{"compound": "FeCu3Al6", "space_group": "P3m1, no. 156", "method": "DFT (r2SCAN)", "largest atom-resolved magnetic moment [Bohr magnetons]": 1.17, "saturation magnetization [T]": 0.00, "magnitude of the spin polarization at the Fermi level [%]": 0.00, "energy of the lowest non-ferromagnetic order relative to the ferromagnetic state [meV per magnetic atom]": -22}
{"compound": "Na3(BH4)2", "space_group": "R-3m, no. 166", "method": "r2SCAN+rVV10", "computed VBM–CBM gap [eV]": 0.00}